Compound	Space group	Method	Result
KMnS3U	Cmcm, #63	DFT (r2SCAN)	site-resolved magnetic moment (Mn) 3.85 μ_B; site-resolved magnetic moment (U) -2.26 μ_B
ScIr2Si4	Pnma	DFT (r2SCAN)	interband imaginary permittivity ε″ at 3 eV 16; interband imaginary permittivity ε″ at 5 eV 9.8
PoI2Br6	C2/c	r2SCAN+rVV10	zz component of the Po electric-field-gradient tensor in its principal axis system 20.1 ×10²¹ V/m²; Po quadrupolar asymmetry parameter ηQ 0.68; zz component of the I electric-field-gradient tensor in its principal axis system 176 ×10²¹ V/m²; I quadrupolar asymmetry parameter ηQ 0.00; I quadrupolar coupling constant CQ (absolute value) 2928 MHz; max. NQR freq. (I) 878 MHz
Cd2SSe	I-42d, #122	r2SCAN+rVV10 shifted to the HSE06 gap	calculated offset of the absorption onset above the band gap 0.04 eV; direct absorption onset at α = 10 μm⁻¹ 3.09 eV; direct optical absorption coefficient α at λ = 589 nm 4.3 per μm; η_max of an ideal 0.5 μm thick solar cell (direct transitions only) 25.7 %
C6H10Cl4N2Pt	P21/c	hybrid DFT (HSE06)	calculated bandgap energy 3.52 eV
BiMg2Sc	P4/mmm, #123	DFT (r2SCAN)	interband imaginary permittivity ε″ at 0.5 eV 47; interband imaginary permittivity ε″ at 0.75 eV 22; interband imaginary permittivity ε″ at 1 eV 18; interband imaginary permittivity ε″ at 1.25 eV 17; interband imaginary permittivity ε″ at 1.5 eV 15; interband imaginary permittivity ε″ at 2 eV 16
Cl7Cs2Mn2Tl	I4/mmm, #139	r2SCAN+U+rVV10	effective hole mass parallel to the ab plane 10 m_e; hole eff. mass (c direction) 6.2 m_e
Au4Ba2GaSn3	P-4m2, #115	DFT (r2SCAN)	E_f -0.63 eV atom⁻¹
Ni4VZn3	P4/mmm, #123	DFT (r2SCAN)	CIELAB lightness L* 82; color coordinate a* -1; CIELAB b* (+ yellow, − blue) 8; metric chroma C*ab 8
La3P	Pnma, #62	r2SCAN+rVV10	interband imaginary permittivity ε″ at 3 eV 8.7; interband imaginary permittivity ε″ at 5 eV 6.5
P4SbY6	Cmcm, #63	DFT (r2SCAN)	E_f -1.65 eV atom⁻¹
GaN2SiTi4	P-6m2, #187	DFT (r2SCAN)	unscreened Drude plasma energy 4.08 eV; lowest principal unscreened plasma frequency 2.89 eV; lowest plasmon energy ħω_pl 15.89 eV; solar absorptance of an opaque sample 43 %; daylight transmittance of a 10 nm film 22 %; width of the photon-energy range with hyperbolic dispersion 0.00 eV